DFT results

We ran GLLB-SC on BaSrPbF6 (space group Imm2) (+1% uniaxial strain along [100]) and found that its theoretical minimum vertical band gap is 8.698 eV.

We ran DD-PBE0 on Ca3HfTiO7 (space group I4mm) (at 4 GPa) and found that its theoretical minimum vertical band gap is 4.040 eV.

We ran r2SCAN on CrNi3Te4 (space group #160) (120° magnetic spiral) (remark: doubtful) and found that its volume per atom is 23 Å³ per atom.

We ran rev-vdW-DF2 on MgSn2Cl6 (space group #12) and found that its bulk modulus B0 is 20 GPa.